First-principles data

* Al1 La3 O6 (Cmc2_1): r²SCAN density ρ 5.76 g/cm^3, E_hull (compound itself excluded from the hull) 23 meV atom⁻¹, cohesion energy 6.87 eV atom⁻¹
* Ru2 Si1 (Pnma): r²SCAN density ρ 9.81 g/cm^3, E_hull (compound itself excluded from the hull) 39 meV atom⁻¹, cohesion energy 6.15 eV atom⁻¹, DOS at E_F 0.73 per eV per atom [measured: density 9.749 g/cm³ (X-ray)]
* As1 Mg1 S3 (C2/m): r2SCAN+rVV10 density ρ 2.98 g/cm^3, E_hull (compound itself excluded from the hull) 66 meV atom⁻¹, cohesion energy 3.52 eV atom⁻¹
* In1 Pd4 Sc3 (Im-3m): r²SCAN density ρ 7.93 g/cm^3, E_hull (compound itself excluded from the hull) 60 meV atom⁻¹, cohesion energy 4.70 eV atom⁻¹, DOS at E_F 0.61 per eV per atom